Simulation summary

gas-phase reaction TiI4 + H2 → TiHI3 + HI; transition-state theory on CCSD(T)//PBE0-D3(BJ) (remark: not checked against measurements); log10 of the rate per molecule in s⁻¹ under 100 Pa of the co-reactant (200 °C) -13.9; log10 of the rate per molecule in s⁻¹ under 100 Pa of the co-reactant (300 °C) -10.6; log10 of the rate per molecule in s⁻¹ under 100 Pa of the co-reactant (400 °C) -8.3
gas-phase reaction Sb(NEtMe)3 + H2O → Sb(NEtMe)2(OH) + HNEtMe; transition-state theory on r2SCAN-D4//PBE0-D3(BJ) (remark: not checked against measurements; the barrier from the reactants' complex may be much higher); log10 of the rate per molecule in s⁻¹ under 100 Pa of the co-reactant (200 °C) 0.9; log10 of the rate per molecule in s⁻¹ under 100 Pa of the co-reactant (300 °C) 1.1; log10 of the rate per molecule in s⁻¹ under 100 Pa of the co-reactant (400 °C) 1.3
gas-phase reaction In(NEtMe)3 + H2O → In(NEtMe)2(OH) + HNEtMe; transition-state theory on ωB97M-V//PBE0-D3(BJ) (remark: not checked against measurements; the saddle lies below the separated products; the reactants first form a complex; the barrier from the reactants' complex may be much higher; at the collision or kT/h limit); log10 of the rate per molecule in s⁻¹ under 100 Pa of the co-reactant (200 °C) 7.0
gas-phase reaction ZrBr4 + HF → ZrFBr3 + HBr; transition-state theory on CCSD(T)//PBE0-D3(BJ) (remark: not checked against measurements; the barrier from the reactants' complex may be much higher); log10 of the rate per molecule in s⁻¹ under 100 Pa of the co-reactant (200 °C) 2.1; log10 of the rate per molecule in s⁻¹ under 100 Pa of the co-reactant (300 °C) 2.4; log10 of the rate per molecule in s⁻¹ under 100 Pa of the co-reactant (400 °C) 2.6
gas-phase reaction LaMe3 + NH3 → LaMe2(NH2) + CH4; transition-state theory on CCSD(T)//PBE0-D3(BJ) (remark: not checked against measurements; the reactants first form a complex; the barrier from the reactants' complex may be much higher); log10 of the rate per molecule in s⁻¹ under 100 Pa of the co-reactant (200 °C) 6.8; log10 of the rate per molecule in s⁻¹ under 100 Pa of the co-reactant (300 °C) 6.1; log10 of the rate per molecule in s⁻¹ under 100 Pa of the co-reactant (400 °C) 5.6
gas-phase reaction Mg(OMe)2 + NH3 → Mg(NH2)(OMe) + MeOH; transition-state theory on r2SCAN-D4//PBE0-D3(BJ) (remark: not checked against measurements; the saddle lies below the separated products; the reactants first form a complex; the barrier from the reactants' complex may be much higher); log10 of the rate per molecule in s⁻¹ under 100 Pa of the co-reactant (200 °C) 1.2; log10 of the rate per molecule in s⁻¹ under 100 Pa of the co-reactant (300 °C) 2.4; log10 of the rate per molecule in s⁻¹ under 100 Pa of the co-reactant (400 °C) 3.2
gas-phase reaction La(OEt)3 + NH3 → La(NH2)(OEt)2 + EtOH; transition-state theory on CCSD(T)//PBE0-D3(BJ) (remark: not checked against measurements; the saddle lies below the separated products; the reactants first form a complex; the barrier from the reactants' complex may be much higher); log10 of the rate per molecule in s⁻¹ under 100 Pa of the co-reactant (200 °C) -1.2; log10 of the rate per molecule in s⁻¹ under 100 Pa of the co-reactant (300 °C) 0.5; log10 of the rate per molecule in s⁻¹ under 100 Pa of the co-reactant (400 °C) 1.7
gas-phase reaction In(acac)3 + NH3 → In(NH2)(acac)2 + Hacac, acac: acetylacetonato; transition-state theory on r2SCAN-D4//ωB97M-V (remark: not checked against measurements; the saddle lies below the separated products; the barrier from the reactants' complex may be much higher); log10 of the rate per molecule in s⁻¹ under 100 Pa of the co-reactant (200 °C) -6.2; log10 of the rate per molecule in s⁻¹ under 100 Pa of the co-reactant (300 °C) -4.7; log10 of the rate per molecule in s⁻¹ under 100 Pa of the co-reactant (400 °C) -3.6
gas-phase reaction Zr(OiPr)4 + H2S → Zr(OiPr)3(SH) + iPrOH; transition-state theory on r2SCAN-D4//PBE0-D3(BJ) (remark: not checked against measurements; the saddle lies below the separated products; the barrier from the reactants' complex may be much higher); log10 of the rate per molecule in s⁻¹ under 100 Pa of the co-reactant (200 °C) 1.0; log10 of the rate per molecule in s⁻¹ under 100 Pa of the co-reactant (300 °C) 1.0; log10 of the rate per molecule in s⁻¹ under 100 Pa of the co-reactant (400 °C) 0.9
gas-phase reaction Ru(EtCp)Et(CO)2 + NH3 → Ru(EtCp)(NH2)(CO)2 + C2H6; transition-state theory on ωB97M-V//PBE0-D3(BJ) (remark: not checked against measurements; the barrier from the reactants' complex may be much higher); log10 of the rate per molecule in s⁻¹ under 100 Pa of the co-reactant (200 °C) -25.0; log10 of the rate per molecule in s⁻¹ under 100 Pa of the co-reactant (300 °C) -20.1; log10 of the rate per molecule in s⁻¹ under 100 Pa of the co-reactant (400 °C) -16.7
gas-phase reaction AlEt3 + HF → AlEt2F + C2H6; transition-state theory on r2SCAN-D4//PBE0-D3(BJ) (remark: not checked against measurements; the reactants first form a complex; the barrier from the reactants' complex may be much higher; at the collision or kT/h limit); log10 of the rate per molecule in s⁻¹ under 100 Pa of the co-reactant (200 °C) 7.0
gas-phase reaction V(OEt)4 + NH3 → V(NH2)(OEt)3 + EtOH; transition-state theory on PBE0-D3(BJ) (remark: not checked against measurements; the barrier from the reactants' complex may be much higher); log10 of the rate per molecule in s⁻¹ under 100 Pa of the co-reactant (200 °C) -4.3; log10 of the rate per molecule in s⁻¹ under 100 Pa of the co-reactant (300 °C) -3.2; log10 of the rate per molecule in s⁻¹ under 100 Pa of the co-reactant (400 °C) -2.5
gas-phase reaction SbEt3 + NH3 → SbEt2(NH2) + C2H6; transition-state theory on r2SCAN-D4//PBE0-D3(BJ) (remark: not checked against measurements; the barrier from the reactants' complex may be much higher); log10 of the rate per molecule in s⁻¹ under 100 Pa of the co-reactant (200 °C) -17.6; log10 of the rate per molecule in s⁻¹ under 100 Pa of the co-reactant (300 °C) -14.0; log10 of the rate per molecule in s⁻¹ under 100 Pa of the co-reactant (400 °C) -11.5
gas-phase reaction SiMe(OMe)3 + HF → SiF(OMe)3 + CH4; transition-state theory on PBE0-D3(BJ) (remark: not checked against measurements; the barrier from the reactants' complex may be much higher); log10 of the rate per molecule in s⁻¹ under 100 Pa of the co-reactant (200 °C) -12.5; log10 of the rate per molecule in s⁻¹ under 100 Pa of the co-reactant (300 °C) -10.0; log10 of the rate per molecule in s⁻¹ under 100 Pa of the co-reactant (400 °C) -8.2
the gas-phase reaction ZrEt4 + H2S → ZrEt3(SH) + C2H6; transition-state theory on r2SCAN-D4//PBE0-D3(BJ) (remark: not checked against measurements; the barrier from the reactants' complex may be much higher); log10 of the rate per molecule in s⁻¹ under 100 Pa of the co-reactant (200 °C) 1.4; log10 of the rate per molecule in s⁻¹ under 100 Pa of the co-reactant (300 °C) 1.4; log10 of the rate per molecule in s⁻¹ under 100 Pa of the co-reactant (400 °C) 1.4
gas-phase reaction SiMe3(NC4H8) + H2O → SiMe3(OH) + pyrrolidine, NC4H8: pyrrolidino; transition-state theory on PBE0-D3(BJ) (remark: not checked against measurements; the barrier from the reactants' complex may be much higher); log10 of the rate per molecule in s⁻¹ under 100 Pa of the co-reactant (200 °C) -6.8; log10 of the rate per molecule in s⁻¹ under 100 Pa of the co-reactant (300 °C) -5.3; log10 of the rate per molecule in s⁻¹ under 100 Pa of the co-reactant (400 °C) -4.2
gas-phase reaction BiCl3 + HF → BiFCl2 + HCl; transition-state theory on CCSD(T)//PBE0-D3(BJ) (remark: not checked against measurements; the barrier from the reactants' complex may be much higher); log10 of the rate per molecule in s⁻¹ under 100 Pa of the co-reactant (200 °C) -2.2; log10 of the rate per molecule in s⁻¹ under 100 Pa of the co-reactant (300 °C) -1.2; log10 of the rate per molecule in s⁻¹ under 100 Pa of the co-reactant (400 °C) -0.6
gas-phase reaction Ru(EtCp)(dmpd) + NH3 → Ru(dmpd)(NH2) + EtCpH, dmpd: 2,4-dimethylpentadienyl; transition-state theory on CCSD(T)//PBE0-D3(BJ) (remark: not checked against measurements; the saddle lies below the separated products; the barrier from the reactants' complex may be much higher); log10 of the rate per molecule in s⁻¹ under 100 Pa of the co-reactant (200 °C) -19.3; log10 of the rate per molecule in s⁻¹ under 100 Pa of the co-reactant (300 °C) -15.6; log10 of the rate per molecule in s⁻¹ under 100 Pa of the co-reactant (400 °C) -13.0
gas-phase reaction TiCp2Cl2 + HF → TiCpFCl2 + CpH; transition-state theory on PBE0-D3(BJ) (remark: not checked against measurements; the barrier from the reactants' complex may be much higher); log10 of the rate per molecule in s⁻¹ under 100 Pa of the co-reactant (200 °C) -10.7; log10 of the rate per molecule in s⁻¹ under 100 Pa of the co-reactant (300 °C) -8.4; log10 of the rate per molecule in s⁻¹ under 100 Pa of the co-reactant (400 °C) -6.7
gas-phase reaction Hf(OiPr)4 + HF → HfF(OiPr)3 + iPrOH; transition-state theory on ωB97M-V//PBE0-D3(BJ) (remark: not checked against measurements; the reactants first form a complex; the barrier from the reactants' complex may be much higher); log10 of the rate per molecule in s⁻¹ under 100 Pa of the co-reactant (200 °C) 6.2; log10 of the rate per molecule in s⁻¹ under 100 Pa of the co-reactant (300 °C) 5.3; log10 of the rate per molecule in s⁻¹ under 100 Pa of the co-reactant (400 °C) 4.7
the gas-phase reaction GaI3 + H2S → GaI2(SH) + HI; transition-state theory on ωB97M(2)//PBE0-D3(BJ) (remark: not checked against measurements; the barrier from the reactants' complex may be much higher); log10 of the rate per molecule in s⁻¹ under 100 Pa of the co-reactant (200 °C) -2.1; log10 of the rate per molecule in s⁻¹ under 100 Pa of the co-reactant (300 °C) -1.2; log10 of the rate per molecule in s⁻¹ under 100 Pa of the co-reactant (400 °C) -0.6
gas-phase reaction In(OMe)3 + H2S → In(OMe)2(SH) + MeOH; transition-state theory on ωB97M(2)//PBE0-D3(BJ) (remark: not checked against measurements; the reactants first form a complex; the barrier from the reactants' complex may be much higher); log10 of the rate per molecule in s⁻¹ under 100 Pa of the co-reactant (300 °C) 6.1; log10 of the rate per molecule in s⁻¹ under 100 Pa of the co-reactant (400 °C) 5.6
gas-phase reaction TiEt4 + H2S → TiEt3(SH) + C2H6; transition-state theory on ωB97M(2)//PBE0-D3(BJ) (remark: not checked against measurements; the barrier from the reactants' complex may be much higher); log10 of the rate per molecule in s⁻¹ under 100 Pa of the co-reactant (200 °C) -2.4; log10 of the rate per molecule in s⁻¹ under 100 Pa of the co-reactant (300 °C) -1.7; log10 of the rate per molecule in s⁻¹ under 100 Pa of the co-reactant (400 °C) -1.2
gas-phase reaction SiMe3(NEt2) + H2O → SiMe3(OH) + HNEt2; transition-state theory on PBE0-D3(BJ) (remark: not checked against measurements; the barrier from the reactants' complex may be much higher); log10 of the rate per molecule in s⁻¹ under 100 Pa of the co-reactant (200 °C) -7.6; log10 of the rate per molecule in s⁻¹ under 100 Pa of the co-reactant (300 °C) -5.9; log10 of the rate per molecule in s⁻¹ under 100 Pa of the co-reactant (400 °C) -4.8
the gas-phase reaction Sn(NEtMe)4 + H2S → Sn(NEtMe)3(SH) + HNEtMe; transition-state theory on ωB97M(2)//PBE0-D3(BJ) (remark: not checked against measurements; the reactants first form a complex; the barrier from the reactants' complex may be much higher); log10 of the rate per molecule in s⁻¹ under 100 Pa of the co-reactant (200 °C) 2.0; log10 of the rate per molecule in s⁻¹ under 100 Pa of the co-reactant (300 °C) 2.0; log10 of the rate per molecule in s⁻¹ under 100 Pa of the co-reactant (400 °C) 2.0
the gas-phase reaction La(iPr-fmd)3 + NH3 → La(NH2)(iPr-fmd)2 + HiPr-fmd, iPr-fmd: N,N'-diisopropylformamidinato; transition-state theory on r2SCAN-D4//PBE0-D3(BJ) (remark: not checked against measurements; the saddle lies below the separated products; the barrier from the reactants' complex may be much higher); log10 of the rate per molecule in s⁻¹ under 100 Pa of the co-reactant (200 °C) -1.0; log10 of the rate per molecule in s⁻¹ under 100 Pa of the co-reactant (300 °C) 1.2; log10 of the rate per molecule in s⁻¹ under 100 Pa of the co-reactant (400 °C) 2.7
the gas-phase reaction InMe2(dmp) + HF → InMe2F + NMe2Pr, dmp: 3-dimethylaminopropyl; transition-state theory on CCSD(T)//PBE0-D3(BJ) (remark: not checked against measurements; the barrier from the reactants' complex may be much higher); log10 of the rate per molecule in s⁻¹ under 100 Pa of the co-reactant (200 °C) -1.2; log10 of the rate per molecule in s⁻¹ under 100 Pa of the co-reactant (300 °C) -0.5; log10 of the rate per molecule in s⁻¹ under 100 Pa of the co-reactant (400 °C) 0.0
gas-phase reaction Si(OMe)4 + HF → SiF(OMe)3 + MeOH; transition-state theory on ωB97M(2)//PBE0-D3(BJ) (remark: not checked against measurements; the barrier from the reactants' complex may be much higher); log10 of the rate per molecule in s⁻¹ under 100 Pa of the co-reactant (200 °C) -4.0; log10 of the rate per molecule in s⁻¹ under 100 Pa of the co-reactant (300 °C) -2.8; log10 of the rate per molecule in s⁻¹ under 100 Pa of the co-reactant (400 °C) -2.0
gas-phase reaction Te(NEtMe)2 + NH3 → Te(NH2)(NEtMe) + HNEtMe; transition-state theory on ωB97M-V//PBE0-D3(BJ) (remark: not checked against measurements; the barrier from the reactants' complex may be much higher); log10 of the rate per molecule in s⁻¹ under 100 Pa of the co-reactant (200 °C) -6.6; log10 of the rate per molecule in s⁻¹ under 100 Pa of the co-reactant (300 °C) -5.0; log10 of the rate per molecule in s⁻¹ under 100 Pa of the co-reactant (400 °C) -3.9
gas-phase reaction SiHCl3 + HF → SiFCl3 + H2; transition-state theory on ωB97M(2)//PBE0-D3(BJ) (remark: not checked against measurements; the barrier from the reactants' complex may be much higher); log10 of the rate per molecule in s⁻¹ under 100 Pa of the co-reactant (200 °C) -13.1; log10 of the rate per molecule in s⁻¹ under 100 Pa of the co-reactant (300 °C) -10.3; log10 of the rate per molecule in s⁻¹ under 100 Pa of the co-reactant (400 °C) -8.3
the gas-phase reaction TiCp2Me2 + NH3 → TiCpMe2(NH2) + CpH; transition-state theory on PBE0-D3(BJ) (remark: not checked against measurements; the barrier from the reactants' complex may be much higher); log10 of the rate per molecule in s⁻¹ under 100 Pa of the co-reactant (200 °C) -10.9; log10 of the rate per molecule in s⁻¹ under 100 Pa of the co-reactant (300 °C) -8.5; log10 of the rate per molecule in s⁻¹ under 100 Pa of the co-reactant (400 °C) -6.7
gas-phase reaction SnMe4 + NH3 → SnMe3(NH2) + CH4; transition-state theory on CCSD(T)//PBE0-D3(BJ) (remark: not checked against measurements; the barrier from the reactants' complex may be much higher); log10 of the rate per molecule in s⁻¹ under 100 Pa of the co-reactant (200 °C) -16.5; log10 of the rate per molecule in s⁻¹ under 100 Pa of the co-reactant (300 °C) -13.0; log10 of the rate per molecule in s⁻¹ under 100 Pa of the co-reactant (400 °C) -10.5